- diamond cubic silicon, Au-Cr pair (Au_Si–Crᵢ), lowest-energy structure taken separately for each charge: DD-r²SCAN (remark: the spin is unsure) P_min (q = +1, EF at VBM), lowest principal value of the elastic dipole tensor Pij (P > 0 for expansion) 5.2 eV, P2 (principal elastic dipole components ordered P1 ≤ P2 ≤ P3, positive = expansive), q = +1, EF = E_VBM 5.2 eV, largest principal value of the elastic dipole tensor in charge state +1 with the Fermi level at the VBM (positive for lattice expansion) 8.5 eV
- 4H-silicon carbide, Al-B pair (Al_Si–B_C), lowest-energy structure taken separately for each charge: DD-r²SCAN (remark: not checked against measurements) P_min (q = -1, EF at VBM), lowest principal value of the elastic dipole tensor Pij (P > 0 for expansion) 5.7 eV, P2 (principal elastic dipole components ordered P1 ≤ P2 ≤ P3, positive = expansive), q = -1, EF = E_VBM 13.4 eV, largest principal value of the elastic dipole tensor in charge state -1 with the Fermi level at the VBM (positive for lattice expansion) 17.8 eV